We ran r2SCAN ΔSCF on a Ga atom (neighbours O at 1.83, 1.90, 1.91 and 1.94 Å; H at 1.74 Å; nearest metal In at 3.08 Å; 1.74 Å from the defect) at an O vacancy holding one H (charge +1; as H on metal; the missing O was bonded to 2 In and 2 Ga; nearest metals In at 2.1 Å, Ga at 2.2 Å, Ga at 2.4 Å, In at 2.5 Å and Zn at 2.9 Å) in amorphous In-Ga-Zn oxide (In:Ga:Zn = 2:3:1) (remark: not checked against measurements; a learned potential made the glass; without the cell's charged background, about 0.2 eV higher per unit of positive charge) and found that its core-level Ga 2p binding-energy shift (relative to its element's mean in the defect-free film) is -0.17 eV.
When a defect pair of a Ge substitutional and a N substitutional in diamond cubic Si (net magnetization 0 μB (q = +1), 1 μB (q = 0)) is calculated with HSE06, the transition level above valence band (+1/0) is 0.33 eV and the transition level below conduction band (+1/0) is 0.81 eV.
When gaseous SiCl3(NHMe) (name: trichloro(methylamino)silane) is calculated with binary-encounter-Bethe (BEB) theory on G0W0 levels//ωB97X-D3(BJ) (remark: not checked against measurements), the electron-impact ionization rate coefficient (Maxwellian electrons, kT = 2 eV) is 3e-16 m³/s, the electron-impact ionization rate coefficient (Maxwellian electrons, kT = 3 eV) is 2.9e-15 m³/s, the electron-impact ionization rate coefficient (Maxwellian electrons, kT = 5 eV) is 2.2e-14 m³/s and the electron-impact ionization rate coefficient (Maxwellian electrons, kT = 10 eV) is 1.2e-13 m³/s.
We ran HSE06 + one-dimensional multiphonon theory on Ir on Si's site in 3C-SiC [F-43m] (net spin 0 μB at charge +1 and 1 μB at charge 0) (remark: from an extrapolated curve; near or past the s-wave limit, so it only shows fast capture; such values missed their lab check badly, and real capture can be far faster) and found that its direct multiphonon capture cross-section at 300 K (electron capture at charge +1) is 2.7e-13 cm², its direct multiphonon capture cross-section at 150 K (electron capture at charge +1) is 5.3e-13 cm², its direct multiphonon capture cross-section at 450 K (electron capture at charge +1) is 1.8e-13 cm², its direct multiphonon capture coefficient at 300 K (electron capture at charge +1) is 5.5e-06 cm³/s and its activation energy of the capture cross-section near 300 K (electron capture at charge +1) is -0.03 eV.
When the aqueous cleavage of the Ge-O bond of Ge(OH)F2-OGe(OH)3 (a cluster model of GeO2) by HF2⁻ (3 further explicit waters, etchant at 1 mol/L, associative path) is calculated with PBE0-D3(BJ)/SMD//B3LYP-D4 (remark: this method missed its lab check), the Gibbs energy of the first intermediate relative to the separated reactants (adduct, 25 °C) is -13.5 kJ/mol, the Gibbs energy of the second transition state relative to the separated reactants (Ge-F forms and H transfer, 25 °C) is 4.6 kJ/mol, the Gibbs energy of the second intermediate relative to the separated reactants (adduct, 25 °C) is -24.5 kJ/mol and the Gibbs energy of the third transition state relative to the separated reactants (Ge-O breaks, 25 °C) is -5.8 kJ/mol.
When the reaction Si-O + H2S → Si-SH + H-O of one molecule with one Si-O bond in Si32P4O74 supercell representing PSG with Si/P = 8 (single site chosen for a low-energy product: bond length 1.63 Å, Si under attack with 4 O neighbors, departing O with 2 Si neighbors and a bond angle of 137°) is calculated with r2SCAN on r2SCAN+rVV10 geometries (remark: barely checked against measurements; the glass is a bond-switching model; probably about 0.2 eV too low, to judge by coupled cluster on molecules), the transition-state energy (relative to the free gas and the empty glass) is 3.03 eV and the activation barrier (from the molecule's lowest state beside the bond) is 3.19 eV.
When a shorted FeCAP made of (001)-oriented Pca21 Hf0.5Zr0.5O2 and W(110) electrodes (8 cation planes thick, ordered alloy, bcc W strained to fit the film, abrupt single-domain model, polarization counted from cubic fluorite, with 1/2 F added for each outermost cation at its top interface, at the top electrode) is calculated with r2SCAN+rVV10 (remark: this method missed its lab check; includes any change in the interface's bonding), the change in the electron barrier on polarization switching (pointing away from the electrode minus toward it) is -0.78 eV and the effective screening length is -0.056 Å.
When a defect pair of a B-for-Si substitution and a N-for-O substitution in hafnon (HfSiO4) (charge +3, spin 1/2, about C1 symmetry, nucleus: B with 4 O at 1.41 to 1.62 Å, part of the defect, 2.82 Å from the atom with the most spin) is calculated with r2SCAN on HSE06 geometries (remark: in a test radical the isotropic part was over 25% off the all-electron value), the isotropic ¹¹B hyperfine coupling a is 0.52 MHz and the axial ¹¹B hyperfine coupling b (A∥ = a + 2b) is 0.95 MHz.
We ran DD-PBE0 on HSE06 geometries on Y on Hf's site next to interstitial H in monoclinic HfO2 [P21/c] (charge -1, spin 1/2, about C1 symmetry, nucleus: Hf with 7 O at 2.12 to 2.24 Å and 1 H at 2.33 Å, with the most spin) (remark: this charge is never the stable one) and found that its net spin on the atom (in its Voronoi cell) is 0.302 electrons.
When an ordered alloy with W on 1 of 16 Cu sites in Cu [Fm-3m] (neutral Cu15W cell of space group Im-3m, uniaxial tension along [110], other stress components relaxed) is calculated with r2SCAN, the volume change (at 8.1% tensile strain) is 1.2 %, the volume change (at 8.8% tensile strain) is 1.2 % and the volume change (at 10% tensile strain) is 1.0 %.
When the surface reaction HCOOH(ads) → HCO(ads) + OH(ads) on CH2CHCH2-covered Rh(211) (2.8 CH2CHCH2 per nm²) (surface cell area 1.07 nm²) is calculated with harmonic transition-state theory on rev-vdW-DF2 (remark: this method missed its lab check on clean surfaces' barriers; the layer rearranges into a higher form than its reference, and a lower one may exist), the log10 of the forward rate constant in s⁻¹ (200 °C) is 6.7, the log10 of the forward rate constant in s⁻¹ (300 °C) is 7.6 and the log10 of the forward rate constant in s⁻¹ (400 °C) is 8.3.
We ran r2SCAN on Cl on O's site next to Y on Al's site in alpha-Al2O3 [R-3c] (in its lowest form at each charge) (remark: one charge would lose its carrier to a band; not checked against measurements) and found that its transition level above valence band (+2/+1) is -0.30 eV, its pressure coefficient of the transition level's height above the valence band (+2/+1) is -10 meV/GPa and its pressure coefficient of the transition level's depth below the conduction band (+2/+1) is 60 meV/GPa.
When a single Sn adatom at an A step (with a square microfacet) of Ti(0001) is calculated with r2SCAN+rVV10 (remark: this method missed its lab check on barriers), the hopping barrier along the step's foot is 0.244 eV, the barrier for descending the step by a hop, from its upper edge is 1.084 eV and the barrier for descending the step by exchange, from its upper edge is 0.177 eV.
We ran r2SCAN-D4//ωB97X-D3(BJ) on an intermediate species in the formation of OsO3(BCl2O)Cl from OsO4 and BCl3 by gas-phase addition (spin singlet, original and newly formed bonds coexisting) (remark: not checked against measurements) and found that its enthalpy at 298 K relative to the separated reactants is 24.2 kJ/mol.
When interstitial Cu in ZrSiO4 [I41/amd] (in the lowest form on its migration path) is calculated with HSE06 (remark: not checked against measurements), the relaxation volume (charge +2, Fermi level at the valence band top) is 8.4 Å³ and the relaxation volume (charge +2, Fermi level at the conduction band bottom) is 17.2 Å³.
We ran PBEsol on Co [P6_3/mmc] (uniaxial strain εzz, z ⊥ (0001), εxx = εyy = εxy = 0) and found that its longitudinal modulus (at small strain) is 471 GPa.